optB88-vdW on rev-vdW-DF2 geometries gives an ordered monolayer of the thiol C12H10S (R-SH → RS* + ½ H2, R = biphenyl-4-yl) on unmodified cobalt (0001) (packing density 3.81 molecules/nm², 2 per supercell) (remark: not checked against measurements; uncertain by about 0.2 μB) a change in the ferromagnetic slab's spin magnetic moment on monolayer formation of -0.6 μB per molecule.
HISS gives Re_Ti in tetragonal strontium titanate (total magnetic moment 0 μB for q = +3 and 1 μB for q = +2) (remark: depends on the cell's size; may include a distortion of the host itself; such values missed their lab check) a luminescence band width at 0 K for capture of an electron by the defect with charge +3 of 0.59 eV and a PL FWHM (0 K, hole capture, initial charge +2) of 0.59 eV.
r2SCAN molecular dynamics predicts that a primary Se recoil in tungsten diselenide (2H polytype, 3-fold W-coordinated, 150-atom supercell at 0 K, r2SCAN+rVV10 lattice constants, recoil along [-0.18 -0.82 1 0.12], 50° from the nearest bond direction, impact parameter 0.8 Å to the W atom 4.1 Å ahead, single trajectory at a 51.4 eV recoil) has a PE at 695.27 fs, referenced to the perfect lattice of 27.58 eV, a PE at 1040.04 fs, referenced to the perfect lattice of 21.53 eV and a PE at 1558.69 fs, referenced to the perfect lattice of 16.72 eV.
HSE06 hybrid DFT gives substitutional C at the O site with added H near the interface between amorphous Al2O3 and bixbyite In2O3(001) (in bixbyite In2O3, 2.5 Å from interface 1) (remark: one site in one model; one charge is only metastable; the passivant doesn't stay bonded at the defect; includes a wider rearrangement of the stack; an unsure charge correction; its depth differs with its charge; this method missed its lab check) an ε(+7/+5) − E_VBM of bixbyite In2O3 of 2.93 eV.
r2SCAN meta-GGA gives an extra Ta atom in amorphous NbN (relaxed from the largest voids, mean over sites) (remark: not checked against measurements; a learned potential made the glass; the glass settled further at some sites) a solution energy with respect to elemental bulk Ta of 0.06 eV.
harmonic transition-state theory on optB88-vdW//rev-vdW-DF2 predicts that hydrogen transfer from adsorbed PH3 to the Si-terminated (10-11) surface of hexagonal MoSi2 to form adsorbed PH2 (remark: the same calculation in rev-vdW-DF2 missed its lab check on barriers; the surface itself rearranges) has a log10 k_b (s⁻¹ per site, unit coverages) at 300 °C of 1.2.
HSE06 hybrid DFT gives the F_O-Lu_Hf associate in monoclinic hafnium oxide (charge -1, spin 1/2, on the O site with 3 Hf at a mean 2.08 Å, about C1 symmetry, nucleus: Hf with 7 O at 2.04 to 2.24 Å, 3.53 Å from the atom with the most spin) (remark: hardly checked against measurements for such a metal; the orbital term is left out, and may be large; the isotropic part lacks core polarization) a smallest-magnitude principal value of the ¹⁷⁷Hf hyperfine tensor of 11.6 MHz, a ¹⁷⁷Hf A-tensor eigenvalue of intermediate magnitude of 12.5 MHz and a hafnium-177 hyperfine interaction tensor eigenvalue farthest from zero of 12.8 MHz.
harmonic transition-state theory on RPBE//rev-vdW-DF2 predicts that the reaction Ru(Me-amd)2(CO)2* → Ru(Me-amd)(CO)2* + Me-amd* on Ru(0001) precovered with 10.1 H per nm² (1.59 nm² cell, Me-amd: N,N'-dimethylacetamidinate) (remark: the search may have missed a lower arrangement of the layer; may be too fast, as any rise to the separated fragments isn't counted; the reactant is unbound in this method, so this means little) has a log₁₀ of the forward rate constant k_f (s⁻¹) at 200 °C of 13.0, a log₁₀ of the forward rate constant k_f (s⁻¹) at 300 °C of 13.1 and a log₁₀ of the forward rate constant k_f (s⁻¹) at 400 °C of 13.1.
CCSD(T)//ωB97X-D3(BJ) predicts that gaseous ZnEt(iPr) (name: ethyl(isopropyl)zinc) (remark: not checked against measurements) has an adiabatic ionization energy of 7.93 eV.
DFT-LDA predicts that antipolar orthorhombic (Pbca) ZrO2 with Pr on 6.25% of the cation sites and compensating vacancies on 1.56% of the O sites (stress-free, one quasi-random Zr30Pr2O63 cell) (remark: not checked against measurements) has a total energy relative to the ferroelectric orthorhombic phase (Pca21) of -6.8 meV per formula unit.
r2SCAN ΔSCF on HSE06 geometries predicts that an O atom (bonded to 2 Al at 1.83 to 1.89 Å and 1 Ga at 1.91 Å; 2.5 Å from the defect's centre; 1.0 Å into the amorphous Al2O3 from the interface at the Ga face (0001) of Al0.25Ga0.75N) at an O vacancy (charge 0; 3.0 Å into the amorphous Al2O3 from the interface at the Ga face (0001) of Al0.25Ga0.75N) in a stack of Al2O3/Al0.25Ga0.75N(0001) interface (remark: atoms' shifts narrowly missed their lab check; one small model of the interface; the glass has partly ordered) has an O 1s core-level shift with respect to the mean binding energy in the interior of a-Al2O3 without the defect of -0.90 eV.
HISS gives interstitial O near the interface of monoclinic ZrO2(001) on amorphous SiO2 (3.6 Å into the monoclinic ZrO2 from interface 1, bonded to 1 O + 3 Zr at charge +2, bonded to 3 Zr at charge -2) (remark: one site in one model; the defect moves or rebonds away from this site; its depth differs with its charge; the same calculation in HSE06 missed its lab check) a U_eff = E(q+1) + E(q−1) − 2E(q) at q = +1 of -1.10 eV and a U_eff = E(q+1) + E(q−1) − 2E(q) at q = 0 of 1.91 eV.